Simulation summary

HSE06 predicts that tetragonal Ta8Cr (I4/mmm) has a density of states within about 0.2 eV of the Fermi energy of 0.993 states/eV per atom.

r2SCAN+rVV10 predicts that a sheet of MnTe2 (P-3m1) (3 layers) has a density of states within about 0.2 eV of the Fermi energy of 0.355 states/eV per atom, a spin polarization near the Fermi level of 64.90 %, a highest spin moment of any atom of 3.773 Bohr magnetons and an atomic orbital magnetic moment (most magnetic element) of 0.060 Bohr magnetons.

PBEsol predicts that tetragonal Zr2AuGe2 (100) (P4/mbm) (13.6 Å film) has a density of states within about 0.2 eV of the Fermi energy of 0.586 states/eV per atom.

PBEsol predicts that orthorhombic Ti2IrRh (Cmcm) has a density of states within about 0.2 eV of the Fermi energy of 0.553 states/eV per atom.

PBEsol gives tetragonal BaCa (101) (P4/nmm) (8.3 Å film) a density of states within about 0.2 eV of the Fermi energy of 1.669 states/eV per atom.

HISS gives the (110) surface of La4SbSe2S (Imma) (9.1 Å film) a density of states within about 0.2 eV of the Fermi energy of 0.335 states/eV per atom.

rVV10 gives Ti2NbCN2 (I4mm) a density of states within about 0.2 eV of the Fermi energy of 0.331 states/eV per atom.

PBEsol predicts that a (110) slab of MoMn2Al (about 8 Å thick, with Ga for the outermost Al) has a density of states within about 0.2 eV of the Fermi energy of 0.809 states/eV per atom, a spin polarization near the Fermi level of -29.15 % and a highest spin moment of any atom of 1.982 Bohr magnetons.

r2SCAN+SOC predicts that the (11-20) surface of Mg6Pd2Zn (P-3m1) (9.2 Å film) (remark: doubtful) has a density of states within about 0.2 eV of the Fermi energy of 0.354 states/eV per atom.

HSE06 predicts that a (10-10) slab of PtAg5 (about 13 Å thick ({11-20} on the underlying hexagonal axes), with Au for the outermost Ag) has a density of states within about 0.2 eV of the Fermi energy of 0.244 states/eV per atom.

HSE06 predicts that monoclinic HfNb2Mo8 (001) (C2/m) (20.6 Å film) has a density of states within about 0.2 eV of the Fermi energy of 0.534 states/eV per atom.

N12 predicts that the (010) surface of Ta5Mo (Cmmm) (20.8 Å film) has a density of states within about 0.2 eV of the Fermi energy of 1.175 states/eV per atom.